DFT results

r²SCAN predicts that ClHoO [P4/nmm, tetragonal] has a B/G ratio of 2.04, a longitudinal speed of sound of 4.25 km s⁻¹, a speed of sound (transverse waves) of 2.31 km s⁻¹, a mean acoustic wave velocity of 2.58 km s⁻¹, a Debye temperature of 302 K and a minimum lattice thermal conductivity of 0.76 W m⁻¹ K⁻¹.
r2SCAN+rVV10 shifted to the HSE06 gap predicts that Cl6Cs2EuRb [R-3m, rhombohedral] has a refractive index in the long-wavelength limit of 1.57, an optical permittivity ε_opt of 2.46, a real part of the complex refractive index at 589 nm of 1.60, a birefringence in the long-wavelength limit of 0.006, a Δn at 589 nm of 0.011 and an energy at which direct absorption first reaches 1 per micrometre of 2.77 eV.
r²SCAN gives C2O6Ti [P2_1/c, monoclinic] an effective hole mass parallel to b of 1.6 m₀, a hole effective mass m_h* at 3° from [100] of 2.7 m₀ and a hole effective mass at 3° from the normal to the ab plane of 3.8 m₀.
r²SCAN predicts that YPd2Sb [Fm-3m] has a mean Bader basin volume V_Bader of Y of 14.2 Å³, a mean Bader basin volume V_Bader of Pd of 20.0 Å³ and a mean Bader basin volume V_Bader of Sb of 23.5 Å³.
r2SCAN+rVV10 predicts that AuKS2 [P4/mbm, tetragonal] has a number of electrons in occupied 3p states per K atom of 6.0, a centroid of the occupied K 3p PDOS (E_VBM = 0) of -13.17 eV, a number of electrons in occupied 5d states per Au atom of 9.1, a centroid of the occupied Au 5d PDOS (E_VBM = 0) of -4.43 eV, a number of electrons in occupied 3p states per S atom of 4.8 and a centroid of the occupied S 3p PDOS (E_VBM = 0) of -2.29 eV.
r2SCAN+rVV10 gives AgEu2Te4 [P-4m2, tetragonal] a V_zz at the Ag nucleus of 0.50 ×10²¹ V/m², a η_Q(Ag) of 0.00, a V_zz at the Eu nucleus of 4.97 ×10²¹ V/m², a η_Q(Eu) of 0.39, a size of the Eu NMR quadrupolar coupling C_Q of 109 MHz and a Eu NQR frequency ν_NQR (highest line) of 31.7 MHz.
r²SCAN predicts that CCr2Si2Y [P4/mmm, tetragonal] has a plasma energy of 2.56 eV, a root mean square (RMS) electron velocity on the Fermi surface of 2.77 ×10⁵ m/s, a ρλ of 22.5 ×10⁻¹⁶ Ω m², a lowest plasma frequency ω_p of 2.28 eV, a largest intraband plasma frequency of 2.69 eV and a ρλ product along the best axis of 19.3 ×10⁻¹⁶ Ω m².
r2SCAN+rVV10 gives CsSe4Yb3 [P6_3/mmc, hexagonal] a ρλ along the worst axis of 888 ×10⁻¹⁶ Ω m² and a spin polarization P of the electric current of -100 %.